| formula | symmetry | case | method | remark | result |
|---|---|---|---|---|---|
| tungsten mononitride | Pm-3m, No. 221 | Ta_i | RPBE on r2SCAN geometries | not checked against measurements | heat of solution of Ta from bulk tantalum -0.39 eV |
| NiAl-on-NiAl(100) thermal ALD (Al-terminated starting surface, Ni(CO)4 pulse then Al(C2H5)3 pulse) | - | doses: 10 Pa for 2 s then 100 Pa for 10 s, with 5 s purges | a mean-field microkinetic model on r2SCAN+rVV10//rev-vdW-DF2 (worse than guessing on published processes) | this model missed its lab check; growth from the precursor alone may be false; the model has no sink for the precursor's carbon, so any that stays limits growth; saturation is unsure, as dense layers rebuild the surface; unlimited, CVD-like growth from an endless supply of gas, off the film's composition, with solid C favoured; the amount may depend on the film's assumed reach; the co-reactant alone keeps depositing its own metal; the precursor alone deposits more if its residues can form a compound; not yet steady | net growth per cycle (GPC) of Al at 300 °C 1400 atoms/nm²; net growth per cycle (GPC) of Ni at 300 °C 140 atoms/nm² |
| (110) slab in vacuum with 8 cation layers cleaved from bulk α-PbO2-type GeO2 (space group Pbcn) | - | indexed on a 4.3 × 5.3 × 4.8 Å cell, bare | r2SCAN+rVV10 | this method missed its lab check | (d_1,2 − d_bulk)/d_bulk for cation planes numbered from the surface (mean over both sides of the slab) -0.7 %; (d_2,3 − d_bulk)/d_bulk for cation planes numbered from the surface (mean over both sides of the slab) -0.3 %; (d_3,4 − d_bulk)/d_bulk for cation planes numbered from the surface (mean over both sides of the slab) -0.1 %; (d_4,5 − d_bulk)/d_bulk for cation planes numbered from the surface (mean over both sides of the slab) 0.0 % |
| niobium nitride | P-6m2, No. 187 | indium diffusing by the vacancy mechanism, on Nb's site, paired with a vacancy of Nb | RPBE on r2SCAN geometries | the same calculation in r2SCAN missed its lab check | activation energy of diffusion at a fixed vacancy concentration 2.47 eV |
| surface reaction CHCHCCHCHCHC(a) → CHCCHCHCHC(a) + CH(a) on NiSi(010) terminated by both Ni and Si atoms (cell with b < a < c) | - | - | optB88-vdW//rev-vdW-DF2 | the same calculation in rev-vdW-DF2 missed its lab check; the surface itself rearranges; the barrier may be too low, as DFT didn't follow the whole path | forward activation barrier from the adsorbed reactant 1.28 eV |
| wurtzite AlN | P63mc | Ga on Al's site next to interstitial N, charge +3, atom: Ga with 3 N at 1.86 to 1.87 Å, part of the defect | r²SCAN | - | net Bader charge on Ga in the ground state 1.54 e |
| CdF2(111) | - | reaction Cd* + 2 F* + 2 HBr(g) → Cd vacancy + CdBr2(g) + 2 HF(g) at a top Cd atom (originally bonded to 7 F), 1.50 nm² cell | HSE06-D3(BJ)//r2SCAN+rVV10 | r2SCAN+rVV10 missed its lab check on which materials etch | overall reaction energy per atom removed 1.84 eV |
| amorphous Si3N4 with 4.3 NH2 and 4.3 NH per nm² | - | band of the rock of NH2 bonded to Si (mixed with the motion of the slab's own bonds; the higher in wavenumber of 2 such; one mode per cell) at the reacting site before the step N-H* + HfCl4 → N-HfCl3* + HCl, 1.2 nm² cell | rev-vdW-DF2 | such values missed their lab check in r2SCAN+rVV10; one small patch, and a learned potential made the glass | harmonic wavenumber 928 cm⁻¹ |
| the reaction Mo(PhMe)2(g) + 6 H2(g) → Mo(s) + 7 C2H4(g) | - | - | ωB97M(2) with measured sublimation enthalpies | the same calculation in ωB97M-V missed its lab check | heat of reaction at 298 K (ΔH) 1.71 eV |
| complex of NbHF4 with GeH3F formed when NbF5 and GeH4 exchange ligands in the gas phase | - | singlet | ωB97X-D3(BJ) | - | distance between the Nb and F atoms whose bond is broken in the reaction 2.30 Å; niobium-fluorine bond order from Mayer analysis for the bond that the reaction breaks 0.21; distance between the Ge and H atoms whose bond is broken in the reaction 4.08 Å; germanium-hydrogen bond order from Mayer analysis for the bond that the reaction breaks 0.00; Nb-H bond distance (bond that forms during the reaction) 1.73 Å; Nb-H Mayer bond order (bond formed by the reaction) 0.96 |
| molybdenum monocarbide | P-6m2, No. 187 | silver diffusing by the vacancy mechanism, on C's site, paired with a vacancy of C | r²SCAN | this method missed its lab check; an upper bound | activation energy of diffusion at a fixed vacancy concentration 2.21 eV |
| monoclinic HfO2 | P21/c | Ba on Hf's site next to C on O's site, charge +1, spin 1/2, on the O site with 3 Hf at a mean 2.08 Å, about C1 symmetry | DD-PBE0 on HSE06 geometries | this charge is never the stable one | N↑ − N↓ summed over all Ba atoms 0.01 electrons; N↑ − N↓ summed over all C atoms 0.62 electrons; N↑ − N↓ summed over all Hf atoms 0.09 electrons; N↑ − N↓ summed over all O atoms 0.28 electrons |
| diamond cubic silicon | Fd-3m, No. 227 | Pt_Si-F_i pair, net spin 1 μB at charge 0 and 0 μB at charge -1, in a metastable form at charge 0 | HISS | - | offset ΔQ of the potential energy curve minima for charge states 0 and -1 1.98 amu^½ Å; largest single-atom relaxation between charge states 0 and -1 0.12 Å |
| titanium disilicide | Fddd, No. 70 | random distribution of Ru on the Ti sublattice, 2.9 per 100 lattice sites, or 9% of the Ti sites, atoms at rest, averaged over directions | r2SCAN + Kubo-Greenwood on PBEsol geometries | - | electrical resistivity in the T → 0 limit 94.7 micro-ohm cm; ρ_res/c (c = defect concentration) 33 μΩ cm per % of sites |
| elementary step N2H4* → 2 NH2* on an Ir(111) slab with 1.9 EtCp/nm² precoverage | - | 1.61 nm² cell | optB88-vdW//rev-vdW-DF2 | not checked against measurements | reaction energy for separately adsorbed reactants and products -0.93 eV |
| [Fe(C2HO4)(H2O)4]⁺(aq) | - | octahedral, quintet, ligand bound by 2 carboxyl O, protonated at carboxyl O; ligand, in any protonation state: oxalate | ωB97M-V/SMD//B3LYP-D4 with no outer waters | - | min. Wiberg BO for Fe–O(carboxyl) 0.12; largest iron–carboxyl oxygen Wiberg bond order 0.20; lowest Fe–O(H2O) WBI 0.15; maximum iron–water bond order (Wiberg) 0.17 |